DFT results

* C (Fd-3m), Pt on C's site, charge -2, spin 1, about C3v symmetry, nucleus: C with 3 C at 1.47 to 1.50 Å and 1 Pt at 1.89 Å, 1.89 Å from the atom with the most spin, mean of 3 alike: HSE (remark: the ground state is unsure) ¹³C hyperfine A-tensor eigenvalue closest to zero 0.05 MHz, ¹³C hyperfine tensor eigenvalue with the second-largest absolute value -1.74 MHz, ¹³C hyperfine principal value A_zz (largest in magnitude) 39.4 MHz, core spin-polarisation contribution to the ¹³C Fermi contact term -17.0 MHz
* 4H-SiC (P63mc), S on Si's site, 4H polytype, charge -1, spin 1/2, on the quasi-cubic site of Si, about Cs symmetry, nucleus: C with 3 Si at 1.86 to 1.88 Å and 1 S at 1.92 Å, with the most spin, mean of 2 alike: HSE ¹³C hyperfine A-tensor eigenvalue closest to zero 101 MHz, ¹³C hyperfine tensor eigenvalue with the second-largest absolute value 101 MHz, ¹³C hyperfine principal value A_zz (largest in magnitude) 153 MHz, core spin-polarisation contribution to the ¹³C Fermi contact term -18.2 MHz